vdW-DF-cx run on orthorhombic As₂Mg (space group Pna2₁) (remark: doubtful: it includes the strain energy of another functional's geometry) finished: formation energy = -0.24 eV per atom